First-principles data

Q: What does DFT (PBEsol) give for a (11-20) slab of rhombohedral BaRhCu$_2$ in #166 (8.5 Å thin film)?
A: The density of states N(E) averaged over approximately E$_F$ ± 0.2 eV is 0.547 states/eV per atom.

Q: What does hybrid DFT (HSE06) give for a (11-20) slab of trigonal La$_2$Au$_6$Al in #164 (9.4 Å thin film)?
A: The density of states N(E) averaged over approximately E$_F$ ± 0.2 eV is 0.355 states/eV per atom.

Task: estimate the DFT-LDA result for the (11-20) surface of ScInAl in P-6m2 (7.0 Å film) (remark: doubtful).
Answer: density of states N(E) averaged over approximately E$_F$ ± 0.2 eV 0.760 states/eV per atom

Q: What does DFT-LDA give for the (100) surface of SrCuZnGe2 in P4/nmm (8.6 Å film) (remark: doubtful)?
A: The density of states N(E) averaged over approximately E$_F$ ± 0.2 eV is 0.489 states/eV per atom.

Task: estimate the DFT (r2SCAN) result for a slab model of the (100) surface of CaSn$_4$Se$_6$ (thickness ≈ 9 Å, indices referred to the ordered cell, Te substituted for the outermost Se).
Answer: density of states N(E) averaged over approximately E$_F$ ± 0.2 eV 0.309 states/eV per atom

Task: estimate the DFT (PBEsol) result for a (001) slab of orthorhombic Rh$_4$Pd in #71 (6.7 Å thin film).
Answer: density of states N(E) averaged over approximately E$_F$ ± 0.2 eV 2.061 states/eV per atom

Task: estimate the DFT (r2SCAN) result for a (100) slab of tetragonal SrPtCuAs$_2$ in #129 (6.5 Å thin film).
Answer: density of states N(E) averaged over approximately E$_F$ ± 0.2 eV 0.549 states/eV per atom

Q: What does hybrid DFT (HSE06) give for SnZn2Sb2 in I4cm (remark: doubtful)?
A: The density of states N(E) averaged over approximately E$_F$ ± 0.2 eV is 0.172 states/eV per atom.

Q: What does DFT (r2SCAN) give for the (100) surface of Au3Al2 in Pnma (17.9 Å film)?
A: The density of states N(E) averaged over approximately E$_F$ ± 0.2 eV is 0.307 states/eV per atom.

Q: What does DFT (PBEsol) give for trigonal CoNiCu$_4$ in #156?
A: The density of states N(E) averaged over approximately E$_F$ ± 0.2 eV is 0.716 states/eV per atom, the spin polarization ratio near the Fermi energy is -53.72 %, the arithmetic mean of the Voigt and Reuss shear moduli is 74.30 GPa, the modulus of elasticity (Hill average) is 197.0 GPa, the second-order elastic constant C$_{11}$ is 320.8 GPa and the second-order elastic constant C$_{12}$ is 139.7 GPa.

Q: What does DFT (PBEsol) give for the (111) surface of Cu3Sn in Pm-3m (8.8 Å film)?
A: The density of states N(E) averaged over approximately E$_F$ ± 0.2 eV is 0.437 states/eV per atom.

Task: estimate the hybrid DFT (HSE06) result for a slab model of the (101) surface of Pt$_4$Ag (t$_{film}$ ≈ 10 Å, surface ∥ parent {531}_cubic, outermost Pt → Rh).
Answer: density of states N(E) averaged over approximately E$_F$ ± 0.2 eV 0.399 states/eV per atom and spin polarization ratio near the Fermi energy -37.84 %